{"compound": "hydroxylated α-cristobalite SiO₂(101) with 4.9 single silanols per nm²", "system": "etch step (*O)2(*S)SiF + H(g) → (*O)(*S)SiF• + *OH (H• breaking the Si-O back bond, from the O side; S in place of one of the site's O neighbours), 1.63 nm² supercell", "method": "RPBE//r2SCAN+rVV10", "remark": "not checked against measurements", "adsorption energy before reaction (negative if bound) [eV]": 0.08, "reaction energy (from the separated reactants to the product) [eV]": 0.83, "reaction energy (from the separated reactants to the product, at the best site found) [eV]": 0.44}
{"compound": "4H-SiC(0001̄) that is otherwise covered with H", "system": "reaction H(g) + Cl* → HCl(g) (abstraction by a radical) at a surface C atom, C-H at a neighbouring site, 0.98 nm² periodic surface cell", "method": "r2SCAN+rVV10", "remark": "not checked against measurements", "adsorption energy before reaction (negative if bound) [eV]": -0.04, "reaction energy (from the separated reactants to the separated products) [eV]": -0.94, "reaction energy (from the separated reactants to the adsorbed products, before desorption) [eV]": -1.12, "desorption energy of the gaseous product [eV]": 0.18}